Simulation summary

- orthorhombic BaY2MgO5(011) in Immm, No. 71: r2SCAN meta-GGA surface energy per unit area 1.20 J/m2
- hexagonal CsAc2Ag5Sn(0001) in P-6m2, No. 187: r2SCAN meta-GGA surface energy per unit area 0.29 J/m2
- cubic VTc(100) in Pm-3m, No. 221: DFT (PBE) surface energy per unit area 3.31 J/m2
- CsNaPd4As4 in P4/mmm, (001) surface: r2SCAN meta-GGA surface energy per unit area 0.31 J/m2
- triclinic Na3TaI2F6(010) in P-1, No. 2: r2SCAN+rVV10 surface energy per unit area 0.24 J/m2
- orthorhombic Cu3TaTe2Se2(110) in Cmm2, No. 35, alternative termination: r2SCAN+D4 (remark: may be polar) surface energy per unit area 0.68 J/m2
- cubic BaAu(210) in Fm-3m, No. 225: DFT (PBE) surface energy per unit area 0.42 J/m2
- half-Heusler YPdBi in F-43m, (110) surface: r2SCAN meta-GGA surface energy per unit area 1.12 J/m2